Co3Fe in Pm-3m by PBE => magnetic moment 1.80 Bohr magnetons per atom